Simulation summary

formula, symmetry, system, functional, remark, result
wurtzite AlN, P63mc, "(Zr(Al) + Mg(Al)) complex, -1 charge state, S = 1/2, symmetry close to Cs", DD-PBE0 on HSE06 geometries, -, total spin population on the Al atoms 0.15 electrons; total spin population on the Mg atoms 0.02 electrons; total spin population on the N atoms 0.22 electrons; total spin population on the Zr atoms 0.62 electrons
alpha-quartz SiO2, -, "(K(i) + Ga(Si)) complex, charge state 0", r2SCAN, -, "Q_O (Bader, single atom at r = 1.5 Å from the defect centre) -1.52 e; Q_O (Bader, single atom at r = 1.6 Å from the defect centre) -1.51 e; Q_O (Bader, single atom at r = 2.5 Å from the defect centre) -1.50 e; Q_Si (Bader, single atom at r = 2.8 Å from the defect centre) 3.24 e; Q_Si (Bader, single atom at r = 2.9 Å from the defect centre) 3.24 e; Q_O (Bader, single atom at r = 3.0 Å from the defect centre) -1.63 e"
reaction Rh(EtCp)(chd)* + O* → Rh(cyclo[C(CHCH3)CHCHCHCH])(chd)* + OH* on Rh(111) precovered with 7.6 O per nm², -, "1.57 nm² cell, chd: 1,3-cyclohexadiene", optB88-vdW//rev-vdW-DF2, "the same calculation in rev-vdW-DF2 missed its lab check on clean surfaces' barriers; the layer rearranges into a lower form than its reference; includes a transfer of charge that depends on the cell, and is probably overstated; the layer has a lower arrangement that the search missed; the search may have missed a lower arrangement of the layer", barrier height from the separately adsorbed reactants 0.95 eV
beta-Si3N4, -, "Hg(Si), charge -3, spin 1/2, about Cs symmetry, nucleus: Si with 4 N at 1.65 to 1.77 Å, 2.9 Å from the atom with the most spin, mean of 2 alike", PBEsol on HSE06 geometries, this charge is never the stable one, atomic spin population (Voronoi partitioning) 0.002 electrons